| Compound | Symmetry | System | Functional | Remark | Result |
|---|---|---|---|---|---|
| bare bixbyite Y2O3(111) | - | reaction YCl3* + NH3(g) → YCl3(NH3)* at a top Y atom (originally bonded to 5 O), 1.94 nm² cell | RPBE//r2SCAN+rVV10 | not checked against measurements; a state may be metastable | reaction energy ΔE for taking up the ligand -0.25 eV |
| surface reaction CHCCHO(ads) + O(ads) → CHCCO(ads) + OH(ads) on Rh(100) | - | - | optB88-vdW//rev-vdW-DF2 | the same calculation in rev-vdW-DF2 missed its lab check | energy barrier measured from the isolated adsorbed reactants 1.18 eV |
| TaSi2 | P6222 | free-standing 0.78 nm thick (10-11) film, 20 atomic layers, both faces Si-terminated and cut 0.67 Å above the next Si layer, 300 K, current along [11-2-3] | RPBE on rescaled r2SCAN geometries | not checked against measurements | width-normalised Sharvin conductance GSh/W 1.93 G₀/nm; conductance per unit cross-section in the ballistic limit 0.190 ×10¹⁵ S/m²; specific ballistic conductance (G/A) divided by its bulk value 0.512; σ/σ_bulk in the constant relaxation time approximation with τ = τ_bulk 0.168 |
| decomposition of SiH2I2* to SiH2I* + I* over silicon-terminated NbSi2(10-12) with preadsorbed niobium (16.9 atoms/nm²) | - | simulation cell of 1.53 nm² in the surface plane | RPBE//rev-vdW-DF2 | the layer has a lower arrangement that the search missed; the surface itself rearranges; the layer rearranges into a lower form than its reference; the layer is metastable; no saddle, as the path falls straight to the products; a reactant or product has no intact minimum; further bonds break past the saddle | E_max(proposed path) − E(gas-phase reactant) -0.51 eV |
| reaction AlH3(N(CH3)3)* → AlH2(N(CH3)3)* + H* on Al/Ni-terminated NiAl(110) precovered with 2.1 PF3 per nm² | - | simulation cell of 0.94 nm² in the surface plane | harmonic transition-state theory on RPBE//rev-vdW-DF2 | may be too fast, as any rise to the separated fragments isn't counted | log10 of the forward rate constant in s⁻¹ at 200 °C 11.3; log10 of the forward rate constant in s⁻¹ at 300 °C 11.6; log10 of the forward rate constant in s⁻¹ at 400 °C 11.7; log10 γ (reaction probability per gas-phase collision with the surface, no blocking by the layer, 300 °C) 0.0 |
| CO on Al/Cu-terminated θ-CuAl2(101) | - | - | rev-vdW-DF2 | - | adsorption-induced change in zero-point energy 0.03 eV; q_ads (Bader) -2.18 e; work function change upon adsorption at one adsorbate per 1.41 nm² 0.02 eV; top harmonic vibrational frequency of the adsorbed species 1118 cm-1 |
| dried a-SiO2 slab with a free OH coverage of 1.4 nm⁻² and strained Si exposed at the surface | - | N atom (bonded to 2 C and Zr; one of 3 alike) of intact adsorbed Zr(NEtMe)4, coverage = 0.69/nm2 | HSE06 ΔSCF on r2SCAN+rVV10 geometries | not checked against measurements; one small patch, and a learned potential made the glass; the surface is metastable, as it has a lower form; at best metastable, as a reacted form is lower | N 1s core-electron binding energy shift ΔCEBE relative to N with 2 C and Zr as bonded neighbours in Zr(NEtMe)4 vapour 0.60 eV |
| Ga vacancy near the HfO2/GaN(0001) interface | - | 4.2 Å inside GaN from its N-polar (000-1) interface with HfO2 (interface 2), bonded to 4 N | HISS | one site in one model; a metastable level in HSE06; the defect moves or rebonds away from this site; includes a wider rearrangement of the stack; the same calculation in HSE06 missed its lab check | +3/+2 CTL relative to the GaN VBM 1.98 eV; +3/0 CTL relative to the GaN VBM 1.67 eV |
| amorphous 2:3:1 indium-gallium-zinc oxide | - | O atom (bonded to 2 Ga and 1 Zn; 3.33 Å from the defect) at interstitial H (charge +1; as a hydroxyl; nearest metals Zn at 2.3 Å, Ga at 2.6 Å, In at 2.6 Å, In at 2.7 Å and Ga at 2.9 Å) | r2SCAN | such values missed their lab check; a learned potential made the glass | ¹⁷O quadrupole coupling constant (C_Q) 4.74 MHz; η (EFG) 0.53 |
| amorphous 2:1:3 indium-gallium-zinc oxide | - | Zn atom (bonded to 4 O; 2.48 Å from the defect) at interstitial H (charge -1; as H on metal; nearest metals In at 1.8 Å, Zn at 2.4 Å, Zn at 2.5 Å, In at 2.8 Å and Zn at 3.0 Å) | r2SCAN | such values missed their lab check; a learned potential made the glass; usually not the lowest form at this charge | C_Q (e²qQ/h) of ⁶⁷Zn 21.4 MHz; η (EFG) 0.58 |
| a-InGaZnO4 model prepared by cooling at 3 K/ps | - | O atom (bonded to 2 In and 2 Zn at 2.02 to 2.12 Å), defect-free, melt-quenched sample 6 | HSE06 on r2SCAN geometries | such values missed their lab check; a learned potential made the glass | ¹⁷O quadrupole coupling constant (C_Q) 3.18 MHz |
| Ge on Hf's site near the interface of monoclinic HfO2(001) on amorphous SiO2 | - | 0.5 Å into the monoclinic HfO2 from interface 2, at a site bonded to 7 O, Fermi level at the VBM of monoclinic HfO2, against Ge and hcp Hf | r2SCAN | one site in one model; not checked against measurements | E_f (q = +2) 5.45 eV; E_f (q = 0) 6.24 eV; E_f (q = -1) 9.91 eV; E_f (q = -2) 12.94 eV |
| baddeleyite (zirconia) | - | gold substituting for zirconium, charge 0, spin 1/2, about C1 symmetry, nucleus: Au with 4 O at 1.94 to 2.01 Å, part of the defect, 3.03 Å from the atom with the most spin | DD-PBE0 on HSE06 geometries | transition-metal guests' couplings missed their lab check; this charge is never the stable one | ¹⁹⁷Au Fermi contact term a_iso 2.14 MHz; b(¹⁹⁷Au) (A∥ = A_iso + 2b) 0.47 MHz |
| 4H-silicon carbide | - | carbon–magnesium defect pair (C_Si–Mg_Si), 4H polytype, charge +1, spin 3/2, on the hexagonal site of Si and the quasi-cubic site of Si, about Cs symmetry, nucleus: Si with 4 C at 1.85 to 1.88 Å, 1.85 Å from the atom with the most spin, mean of 2 alike | r2SCAN on HSE06 geometries | the isotropic part lacks core polarization | ²⁹Si isotropic hyperfine coupling constant 17.0 MHz; ²⁹Si anisotropic HFCC A_aniso (A∥ = A_iso + 2A_aniso) -0.62 MHz |
| Al3InAs4 | P-43m | magnesium in an interstitial position, alloy with an ordered atomic arrangement | r2SCAN with HSE06 band edges | a lower state may be missing; the guest may have taken a host atom's site; such peaks were too low in GaN | luminescence band maximum for radiative capture of a hole by the defect with charge 0 0.67 eV |
| one Ni atom adsorbed on the Au(111) slab with an applied equibiaxial tensile strain of 1.5% | - | - | transition-state theory on r2SCAN+rVV10 | not checked against measurements | Γ_hop per path in the easiest direction at 25 °C 8.5e+10 s⁻¹; Γ_hop per path in the easiest direction at 100 °C 1.8e+11 s⁻¹ |
| a-In2O3 | - | O atom (of a hydroxyl; neighbours In at 2.34 Å (which has 6 O), In at 2.37 Å (6 O), In at 2.38 Å (5 O), In at 2.48 Å (6 O); H at 0.983 Å; 0.98 Å from the defect) at interstitial H (charge -1; as a hydroxyl; nearest metals In at 2.4 Å, In at 2.6 Å, In at 2.6 Å, In at 2.9 Å and In at 2.9 Å) | r2SCAN | such values missed their lab check; a learned potential made the glass; it may ionize in a larger cell; metals trap two of the electrons, and in HSE06 such forms are almost never as stable as charge +1; includes a lasting rearrangement of the glass | ¹⁷O quadrupole coupling constant (C_Q) -3.69 MHz; η (EFG) 0.42 |
| octafluorocyclobutane adsorbed on hydroxylated wurtzite ZnO(0001), with 5.6 bridging OH per nm² | - | coverage 0.92 per nm², intact | RPBE-D3//r2SCAN+rVV10 | not checked against measurements; the slab has an unscreened polarization field | adsorption energy E_ads (negative = exothermic) -0.27 eV |
| clean TiO2 anatase (101) | - | ordered monolayer of the carboxylic acid C7HF5O2 (R-COOH → RCOO* + H*, R = pentafluorophenyl, H* on a surface anion), 2-molecule cell, 3.45 molecules/nm² | r2SCAN+rVV10 on rev-vdW-DF2 geometries | not checked against measurements | SAM formation energy per molecule vs the unfunctionalized surface and gas-phase precursor (negative if exothermic) -1.99 eV |
| amorphous gallium zinc oxide (1:2 Ga:Zn) with one O replaced by N | - | original O-site coordination: 1 Ga + 2 Zn at 1.77, 1.90 and 1.96 Å, respectively | HSE06 | a learned potential made the glass; not checked against measurements, and a related check on crystals missed; one site in one model | transition level (-/+) above Ev 1.92 eV |
| non-crystalline Ta2O5 carrying 4.7 OH per nm² of surface | - | surface O atom (bonded to 2 Ta, and to Hf of the adsorbate; 2.9 Å below the adsorbate-free surface's top heavy atom) beside intact adsorbed HfCl4, coverage = 0.79/nm2 | r2SCAN on r2SCAN+rVV10 geometries | one small patch, and a learned potential made the glass; the surface is metastable, as it has a lower form | ground-state Bader charge of O -1.25 e; Bader charge on O in the core-hole state, including the charge of the hole -0.78 e |
| alpha-alumina | R-3c | carbon–germanium defect pair (C_Al–Ge_Al), charge +1, spin 1/2, about C3 symmetry, nucleus: Ge with 6 O at 1.85 to 1.93 Å, part of the defect, 3.6 Å from the atom with the most spin | HSE06 | - | nuclear quadrupole coupling constant CQ of ⁷³Ge -6.80 MHz; quadrupole asymmetry parameter 0.00; atomic spin population (Voronoi partitioning) 0.000 electrons |
| a Ga dangling bond (backed by two As and one O) near the interface of Al2O3 on cation-terminated In0.5Ga0.5As(001) | - | 0.5 Å into the In0.5Ga0.5As from interface 2, the lower cation-terminated (001) face of In0.5Ga0.5As against Al2O3, total charge 0, reaction: Ga• + H2S → Ga-SH + H | HSE06 | one path at one site in one model; the dangling bond's spin starts on another atom; the released atom ends up bonded, not free; not checked against measurements | forward energy barrier 1.01 eV; reverse activation energy 0.05 eV; energy change of the reaction (products minus reactants) 0.96 eV |
| SrTiO3 (amorphous) | - | reaction Ti-O + NH3 → Ti-NH2 + H-O of one molecule with one Ti-O bond, at a representative 1.78 Å Ti–O bond, attacked Ti coordinated by 4 O, leaving O by 1 Ti and 3 Sr at 99°, 108° and 133° to the bond | rev-vdW-DF2 on r2SCAN+rVV10 geometries | barely checked against measurements; a learned potential made the glass; other bonds change too; probably about 0.2 eV too low, to judge by coupled cluster on molecules; the search is unsure in glasses with a metal; includes the molecule's move from another atom, where it may react more easily; the attacked bond doesn't fully break | activation energy relative to the molecule's lowest-energy state next to the bond 1.54 eV |